Computed values

Formula	Space group	Theory	Reflectance (450 nm) [%]	Reflectance (550 nm) [%]	Reflectance (633 nm) [%]	Reflectance (650 nm) [%]
Ba$_3$Mg$_4$Ag$_2$	C2/m	r2SCAN meta-GGA	53	63	67	67
Cu$_2$RhSe$_2$S	C2/m	r2SCAN meta-GGA	40	46	46	46
Ti2PdSn	P4/mmm	r2SCAN meta-GGA	41	48	51	52
Ti$_2$AsN	R3m	r2SCAN meta-GGA	49	50	53	53
KYCuSe3	P21/m	r2SCAN+rVV10	18	12	14	15
La$_6$SiP$_2$Te$_3$	C2/m	r2SCAN+rVV10	32	28	23	23
SrMg$_4$Sn$_2$	P4$_2$/mnm	r2SCAN meta-GGA	60	61	55	55
Ca2Pt8Si	Amm2	r2SCAN meta-GGA	57	61	63	63
Ga6TcGd2	#225	r2SCAN meta-GGA	43	51	46	46
BaPt2Zn3	P6/mmm	r2SCAN meta-GGA	42	55	65	66
ScZr$_2$NiCu$_2$Ga$_3$	Amm2	r2SCAN meta-GGA	51	50	51	51
Ti$_5$RuPd$_4$	P4/mmm	r2SCAN meta-GGA	45	47	47	48
MgSc$_3$Zr$_2$N$_6$	C2/m	r2SCAN meta-GGA	27	18	12	11
Nb$_3$W$_2$Mo$_3$	Immm	r2SCAN meta-GGA	61	58	60	61
NiSnSe	Pca2$_1$	r2SCAN meta-GGA	53	56	57	57
Pt$_2$SnGe$_2$	C2/m	r2SCAN meta-GGA	50	52	53	54
Mg$_4$Pd$_{15}$Sn	P4/mmm	r2SCAN meta-GGA	62	60	59	59
V6RuGa	Pm-3	r2SCAN meta-GGA	59	62	66	67
ScNi5As	P4/mmm	r2SCAN meta-GGA	52	57	65	66
SrIr$_4$Ga$_6$	P$\bar{6}$m2	r2SCAN meta-GGA	57	59	61	61
AgZn4Ga5	C2/m	r2SCAN meta-GGA	84	84	84	84
BaLaNi2P2	P-3m1	r2SCAN meta-GGA	31	37	41	44
MgPd6Cu2	P-3m1	r2SCAN meta-GGA	55	60	65	65
SrPtCuIn$_5$	Imm2	r2SCAN meta-GGA	63	68	69	69